We ran HSE06 ΔSCF on r²SCAN+rVV10 geometries on a surface Zn atom (bonded to 4 O; 1.3 Å below the adsorbate-free surface's top heavy atom; one of 3 alike) beside reacted AlEt3 (split into C4H10Al (on O) and C2H5 (on Zn)) on hydroxylated wurtzite ZnO(0001), with 5.6 bridging OH per nm² (coverage 0.92 per nm²) (remark: its lab check passed, but had no case like this; the slab has an unscreened polarization field; the slab's own field lowers the top's lines by roughly 0.2 eV against the substrate's; its calibration, in a metal, may not carry over; other products may be lower) and found that its Zn 2p3/2 core ionization energy (relative to the vacuum level of the surface with no adsorbate, calibrated using one experimental peak) is 1024.49 eV.